Simulation summary

| crystal | space group | case | theory | result |
|---|---|---|---|---|
| tetragonal HfGeTiSiO₈ | I4̄m2 | - | GLLB-SC | calculated minimum direct band gap 3.035 eV |
| CdI2-type TiTe₂ | - | +1% equibiaxial strain in (0001) | PBE+D3(BJ) | lowest zone-center optical phonon frequency (negative if imaginary) 101.7 cm⁻¹ |
| Ge7C | P3m1 | +1.6% biaxial strain in the (0001) plane | r²SCAN | lattice strain perpendicular to the (0001) planes -0.394 % |
| orthorhombic CuInSiO₄ | I2₁2₁2₁ | - | r²SCAN | formation enthalpy -1.9 eV per atom |